Simulation summary

Q: What does r²SCAN+rVV10 give for ZnS(10-10) (P6$_{3}$mc) [4H polytype] covered by NbIr(110) (P4/mmm)?
A: The shortest film–substrate distance is 2.39 Å and the dipole-induced potential shift at the interface is -0.226 eV.

Q: What does r²SCAN+rVV10 give for ScVO$_{4}$(110) (I4$_{1}$/amd) covered by TaN(100) (Fm-3m)?
A: The shortest film–substrate distance is 2.02 Å and the dipole-induced potential shift at the interface is -2.10 eV.

Q: What does r²SCAN+rVV10 give for C(100) (Fd-3m) covered by HfSiO$_{4}$(101) (I4$_{1}$/amd)?
A: The shortest film–substrate distance is 1.43 Å and the dipole-induced potential shift at the interface is -2.34 eV.

Task: estimate the r²SCAN+rVV10 result for Si$_{2}$N$_{2}$O(110) (Cmc2$_{1}$) covered by Au(110) (Fm-3m), fit 3.
Answer: shortest film–substrate distance 2.09 Å and dipole-induced potential shift at the interface -0.656 eV

Q: What does r²SCAN+rVV10 give for InGaSb$_{2}$(100) (P-4m2) [zincblende (110)] covered by IrSb$_{3}$(110) (Im-3)?
A: The shortest film–substrate distance is 2.48 Å.

Q: What does r²SCAN+rVV10 give for Pnma SrZrO3(101) on Fd-3m Si(100)?
A: The shortest film–substrate distance is 1.69 Å and the dipole-induced potential shift at the interface is -1.94 eV.

Task: estimate the r²SCAN+rVV10 result for BeSe(111)A (F-43m) covered by InN(0001)B (P6$_{3}$mc).
Answer: shortest film–substrate distance 1.68 Å

Task: estimate the r²SCAN+rVV10 result for MgPdF$_{6}$(0001) (R-3) covered by Ti$_{3}$AlN(111) (Pm-3m).
Answer: shortest film–substrate distance 1.90 Å and dipole-induced potential shift at the interface -3.88 eV

Task: estimate the r²SCAN+rVV10 result for Sc$_{2}$Si$_{2}$O$_{7}$(010) (C2/m) covered by Si(111) (Fd-3m), fit 3.
Answer: shortest film–substrate distance 1.75 Å

Q: What does r²SCAN+rVV10 give for Fm-3m Al(100) on I4/mmm Bi2O2Se(103), fit 2?
A: The shortest film–substrate distance is 1.80 Å and the dipole-induced potential shift at the interface is 0.442 eV.

Task: estimate the r²SCAN+rVV10 result for CeO$_{2}$(110) (Fm-3m) covered by ScS(100) (Fm-3m).
Answer: shortest film–substrate distance 1.95 Å and dipole-induced potential shift at the interface -0.490 eV

Q: What does r²SCAN+rVV10 give for SiO$_{2}$(101) (P4$_{1}$2$_{1}$2) covered by GaS(0001) (P6$_{3}$/mmc)?
A: The shortest film–substrate distance is 1.87 Å and the dipole-induced potential shift at the interface is -2.09 eV.

Q: What does r²SCAN+rVV10 give for Fm-3m VN(100) on P4/nmm SrHCl(001)?
A: The shortest film–substrate distance is 2.80 Å and the dipole-induced potential shift at the interface is 0.378 eV.

Task: estimate the r²SCAN+rVV10 result for Cu$_{2}$SiS$_{3}$(010) (Cc) covered by Bi$_{4}$Se$_{3}$(0001) (R-3m).
Answer: shortest film–substrate distance 2.88 Å and dipole-induced potential shift at the interface -0.739 eV

Task: estimate the r²SCAN+rVV10 result for GaPO$_{4}$(10-10) (P3$_{1}$21) covered by Na$_{3}$Sb(10-10) (P6$_{3}$/mmc).
Answer: shortest film–substrate distance 2.29 Å

Q: What does r²SCAN+rVV10 give for CdP$_{2}$(110) (Pna2$_{1}$) covered by PdHg(101) (P4/mmm)?
A: The shortest film–substrate distance is 2.37 Å and the dipole-induced potential shift at the interface is 0.546 eV.

Task: estimate the r²SCAN+rVV10 result for Cu$_{2}$CdSiSe$_{4}$(010) (Pmn2$_{1}$) covered by MgPd(111) (Pm-3m).
Answer: shortest film–substrate distance 2.53 Å and dipole-induced potential shift at the interface -0.163 eV

Q: What does r²SCAN+rVV10 give for I4/mcm Ta5Ge3(110) on R-3c GaF3(01-12)?
A: The shortest film–substrate distance is 1.99 Å and the dipole-induced potential shift at the interface is -1.93 eV.

Q: What does r²SCAN+rVV10 give for Fm-3m GeTe(110) on P41212 SiO2(100)?
A: The shortest film–substrate distance is 1.81 Å.

Q: What does r²SCAN+rVV10 give for CaF$_{2}$(111) (Fm-3m) covered by MoP(0001) (P-6m2)?
A: The shortest film–substrate distance is 2.35 Å and the dipole-induced potential shift at the interface is 1.38 eV.

Q: What does r²SCAN+rVV10 give for P21/m Pt6Si5(001) on Fm-3m ZrO2(111)?
A: The shortest film–substrate distance is 1.68 Å and the dipole-induced potential shift at the interface is 0.390 eV.

Q: What does r²SCAN+rVV10 give for Zr$_{3}$N$_{4}$(100) (Pnma) covered by Sn(100) (I4$_{1}$/amd)?
A: The shortest film–substrate distance is 2.13 Å and the dipole-induced potential shift at the interface is 0.544 eV.

Task: estimate the r²SCAN+rVV10 result for SiO$_{2}$(10-11) (P3$_{2}$21) covered by ScAlN$_{2}$(010) (Pmc2$_{1}$) [wurtzite (10-10)], fit 4.
Answer: shortest film–substrate distance 1.71 Å

Q: What does r²SCAN+rVV10 give for Nd$_{2}$S$_{3}$(100) (Pnma) covered by ScSe(100) (Fm-3m)?
A: The shortest film–substrate distance is 2.45 Å and the dipole-induced potential shift at the interface is -1.49 eV.

Task: estimate the r²SCAN+rVV10 result for Si(100) (Fd-3m) covered by Sb(0001) (R-3m), fit 4.
Answer: shortest film–substrate distance 2.62 Å and dipole-induced potential shift at the interface -0.123 eV

Task: estimate the r²SCAN+rVV10 result for CaGa$_{2}$As$_{2}$(10-14) (R-3m) covered by Mg(10-11) (P6$_{3}$/mmc).
Answer: shortest film–substrate distance 2.67 Å and dipole-induced potential shift at the interface 0.316 eV

Task: estimate the r²SCAN+rVV10 result for Fm-3m Al(111) on Pn-3m Cu2O(111).
Answer: shortest film–substrate distance 1.79 Å and dipole-induced potential shift at the interface -0.484 eV

Task: estimate the r²SCAN+rVV10 result for YPO$_{4}$(110) (I4$_{1}$/amd) covered by PrB$_{6}$(111) (Pm-3m).
Answer: shortest film–substrate distance 1.72 Å and dipole-induced potential shift at the interface 0.337 eV

Q: What does r²SCAN+rVV10 give for KCl(100) (Fm-3m) covered by Al(100) (Fm-3m)?
A: The shortest film–substrate distance is 3.29 Å and the dipole-induced potential shift at the interface is 0.761 eV.

Task: estimate the r²SCAN+rVV10 result for Fm-3m TaN(100) on Pca21 ZrO2(100).
Answer: shortest film–substrate distance 2.06 Å and dipole-induced potential shift at the interface -1.21 eV

Task: estimate the r²SCAN+rVV10 result for C(110) (Fd-3m) covered by InAs(110) (F-43m).
Answer: shortest film–substrate distance 1.99 Å

Q: What does r²SCAN+rVV10 give for P63/mmc VP(10-10) on P63/mmc LiO(10-12)?
A: The shortest film–substrate distance is 1.59 Å and the dipole-induced potential shift at the interface is 2.00 eV.